At the LDA level, orthorhombic ordered Ta1.5Nb1.5S2 in Amm2 shows a calculated band gap of 0.00 eV.

At the HSE06 level, LiBaBi in P63/mmc (on the lattice of LiBaSb) shows a calculated band gap of 1.11 eV.

In the lab, unstrained YGe (Cmcm) shows a band gap of 0 eV (metallic, no gap). According to HSE06, CrB-type YGe (ε_biax = -0.8% in the (001) plane) has a calculated band gap of 0.00 eV.

According to M06-SX, tetragonal Sc2InYN4 in P4mm has a calculated band gap of 1.71 eV.

Experiment gives Mg0.5Zn0.5O (alloy) a band gap of 4.5 eV (film, metastable solid solution). According to LDA, tetragonal ordered Mg0.5Zn0.5O in P4/nmm (at 4 GPa) has a calculated band gap of 2.45 eV.

At the revM11 level, rhombohedral ordered Sr0.5Ca0.5S0.5Se0.5 in R3m shows a calculated band gap of 7.97 eV.

At the LDA level, B4PAs2Sb in Pmm2 (+1% biaxial strain in the (100) plane) shows a calculated band gap of 0.66 eV.

At the DD-PBE0+SOC level, rhombohedral ordered Cd0.4Zn0.6Se0.6Te0.4 in R3m shows a calculated band gap of 0.56 eV.

At the HSE06 level, ZrTiAgIn in P4mm (on the lattice of ZrTiCuIn) shows a calculated band gap of 0.00 eV.

At the HSE03 level, orthorhombic Ca2Mg2AsS2Cl in Imm2 (using the Ca2Mg2AsSe2Cl cell parameters) shows a calculated band gap of 2.09 eV.

According to HSEsol, Cd4STe3 in R3m has a calculated band gap of 1.00 eV.

At the LDA+SOC level, hexagonal YPd2Al in P63/mmc (at 9 GPa) shows a calculated band gap of 0.00 eV.

At the PBEsol+DMFT level, trigonal W2CrSe4Te2 in P3m1 (-3.6% strain applied along the [0001] axis) (remark: not the ground state) shows a calculated band gap of 0.41 eV.

According to HISS, trigonal Ti6O in P-31m (+2% strain applied along the [11-20] axis) has a calculated band gap of 0.00 eV.

At the LDA level, monoclinic Al2Ge2O7 in C2/m shows a calculated band gap of 3.72 eV.

At the HSE06 level, rhombohedral ordered Ge0.7Si0.3 in R3m shows a calculated band gap of 0.98 eV.

According to HSE12s, rhombohedral Sn2InN in R-3m has a calculated band gap of 0.00 eV.

At the HSE06 level, hexagonal MgZrAu2 in P63/mmc shows a calculated band gap of 0.00 eV.

At the HSE12s level, orthorhombic Al3BSb2As2 in Amm2 shows a calculated band gap of 0.17 eV.

According to PBE0, orthorhombic B2NP in Pmn21 (at 9 GPa) has a calculated band gap of 1.82 eV.

At the rev-vdW-DF2 level, cubic Hf3As4 in I-43d shows a calculated band gap of 0.00 eV.

According to HSE12, CsSnTlCl6 in P312 has a calculated band gap of 2.63 eV.

According to HISS, LiSrCuF6 in P312 has a calculated band gap of 5.14 eV.

At the HSE06 level, tetragonal Zr4PdAu in I422 shows a calculated band gap of 0.00 eV.